First-principles data

ωB97M-V//ωB97X-D3(BJ) run on gas-phase ion-pair formation e⁻ + dmp → (CH3)2NCH2CH2CH⁺ (rearranged) + H⁻ + e⁻, parent molecule: 3-dimethylaminopropyl radical (remark: not checked against measurements) finished: thermochemical threshold at 0 K = 8.30 eV
r2SCAN-D4//ωB97X-D3(BJ) run on the gas-phase dissociative ionization e⁻ + SnCl2(NEt2) → SnCl2 + NEt2⁺ (rearranged) + 2 e⁻ (remark: not checked against measurements) finished: thermochemical threshold at 0 K = 6.34 eV
B2GP-PLYP-D3(BJ)//ωB97X-D3(BJ) run on the gas-phase dissociative electron attachment e⁻ + GeMe3(tBu) → GeMe3⁻ + tBu (remark: not checked against measurements) finished: thermochemical threshold at 0 K = 1.95 eV
CCSD(T)//ωB97X-D3(BJ) run on gas-phase ion-pair dissociation e⁻ + NiHBr → NiH⁺ + Br⁻ + e⁻ (remark: not checked against measurements) finished: thermochemical threshold at 0 K = 8.13 eV
r2SCAN-D4//ωB97X-D3(BJ) run on gas-phase dissociative electron attachment e⁻ + MoMeCl4 → MoMeCl3 + Cl⁻ (remark: not checked against measurements) finished: thermochemical threshold at 0 K = -1.26 eV
ωB97M-V//ωB97X-D3(BJ) run on the gas-phase dissociative ionization e⁻ + MoCl(CO) → Mo(CO) + Cl⁺ + 2 e⁻ (remark: not checked against measurements) finished: thermochemical threshold at 0 K = 17.89 eV
r2SCAN-D4//ωB97X-D3(BJ) run on MoF₄ + F⁻ channel of DEA to gaseous MoF₅ (remark: not checked against measurements) finished: thermochemical threshold at 0 K = 1.06 eV
r2SCAN-D4//ωB97X-D3(BJ) run on gas-phase ion-pair dissociation e⁻ + TiCl₄ → TiCl₃⁺ + Cl⁻ + e⁻ (remark: not checked against measurements) finished: thermochemical threshold at 0 K = 9.25 eV
r2SCAN-D4//ωB97X-D3(BJ) run on gas-phase ion-pair formation e⁻ + BMe2Et → BMe2⁺ + C2H5⁻ + e⁻ (remark: not checked against measurements) finished: thermochemical threshold at 0 K = 10.43 eV
ωB97M-V//ωB97X-D3(BJ) run on gas-phase dissociative ionization e⁻ + SiH3(SMe) → SiH2(SMe) + H⁺ + 2 e⁻ (remark: not checked against measurements) finished: thermochemical threshold at 0 K = 17.27 eV
B2GP-PLYP-D3(BJ)//ωB97X-D3(BJ) run on gas-phase dissociative ionization e⁻ + ZrCl3(OSiMe3) → ZrCl3 + OSiMe3⁺ (rearranged) + 2 e⁻ (remark: not checked against measurements) finished: thermochemical threshold at 0 K = 11.87 eV
ωB97M-V//ωB97X-D3(BJ) run on the gas-phase dissociative ionization e⁻ + IrCp(SMe2) → Ir(SMe2) + Cp⁺ + 2 e⁻ (remark: not checked against measurements; a ground state's spin is unsure) finished: thermochemical threshold at 0 K = 11.73 eV
B2GP-PLYP-D3(BJ)//ωB97X-D3(BJ) run on gas-phase ion-pair formation e⁻ + YH(NHMe)2 → YH(NHMe)⁻ + NHMe⁺ (rearranged) + e⁻ (remark: not checked against measurements) finished: thermochemical threshold at 0 K = 9.12 eV
CCSD(T)//ωB97X-D3(BJ) run on gas-phase ion-pair dissociation e⁻ + MoOBr → MoBr⁺ + O⁻ + e⁻ (remark: not checked against measurements; some of this molecule's thresholds have a large triples correction) finished: thermochemical threshold at 0 K = 13.01 eV
PBE0-D3(BJ)//ωB97X-D3(BJ) run on the gas-phase dissociative ionization e⁻ + CH3CHFCH3 → iPr + F⁺ + 2 e⁻, parent molecule: 2-fluoropropane finished: thermochemical threshold at 0 K = 22.16 eV
r2SCAN-D4//ωB97X-D3(BJ) run on gas-phase dissociative ionization e⁻ + WF5(NEtMe) → WF5 + NEtMe⁺ (rearranged) + 2 e⁻ (remark: not checked against measurements) finished: thermochemical threshold at 0 K = 8.62 eV
B2GP-PLYP-D3(BJ)//ωB97X-D3(BJ) run on gas-phase ion-pair dissociation e⁻ + ReOCl₃ → ReCl₃⁺ + O⁻ + e⁻ (remark: not checked against measurements) finished: thermochemical threshold at 0 K = 13.36 eV
CCSD(T)//ωB97X-D3(BJ) run on the gas-phase dissociative ionization e⁻ + BFBr → BBr⁺ + F + 2 e⁻ (remark: not checked against measurements) finished: thermochemical threshold at 0 K = 15.07 eV
B2GP-PLYP-D3(BJ)//ωB97X-D3(BJ) run on gas-phase dissociative ionization e⁻ + RhCp(CO)(SMe2) → RhCp(CO)⁺ + Me2S + 2 e⁻ (remark: not checked against measurements) finished: thermochemical threshold at 0 K = 8.87 eV
PBE0-D3(BJ)//ωB97X-D3(BJ) run on the gas-phase dissociative electron attachment e⁻ + TaCl4(SMe) → TaCl3(SMe) + Cl⁻ (remark: not checked against measurements) finished: thermochemical threshold at 0 K = 0.10 eV
PBE0-D3(BJ)//ωB97X-D3(BJ) run on gas-phase dissociative ionization e⁻ + ZrF4(thf) → ZrF3(thf) + F⁺ + 2 e⁻, thf: tetrahydrofuran (remark: not checked against measurements) finished: thermochemical threshold at 0 K = 24.04 eV
B2GP-PLYP-D3(BJ)//ωB97X-D3(BJ) run on gas-phase dissociative electron attachment e⁻ + InMe2(nPr) → InMe2 + nPr⁻ (remark: not checked against measurements) finished: thermochemical threshold at 0 K = 2.62 eV
B2GP-PLYP-D3(BJ)//ωB97X-D3(BJ) run on gas-phase dipolar dissociation e⁻ + Fe(C₄H₆)(CO)₂ → Fe(C₄H₆)(CO)⁻ + CO⁺ + e⁻, ligand: butadiene (remark: not checked against measurements; a ground state's spin is unsure; spin-contaminated) finished: thermochemical threshold at 0 K = 15.02 eV
B2GP-PLYP-D3(BJ)//ωB97X-D3(BJ) run on F-atom loss on electron ionization of gaseous GeF₄(PH₃) (products: GeF₃(PH₃)⁺ + F + 2 e⁻) (remark: not checked against measurements) finished: thermochemical threshold at 0 K = 12.11 eV